[HSE06 ΔSCF on r²SCAN+rVV10 geometries] InGaZnO4 (amorphous, 6.9 surface OH per nm²), O atom (in H3OSi; bonded to H and Si; accepting an H bond from O, donating an H bond to O) of the adsorbed product of the step O-SiH3* + H2O → O-SiH2(OH)* + H2 (earlier: SiH3(NiPr2) binds at O-H and loses NiPr2 as HNiPr2), coverage 0.86 × 10¹⁴ cm⁻² (remark: not checked against measurements; one small patch, and a learned potential made the glass; the surface is metastable, as it has a lower form; the product may have lower forms): core-level O 1s binding-energy shift (relative to O bonded to 2 H in gaseous H2O) = -3.36 eV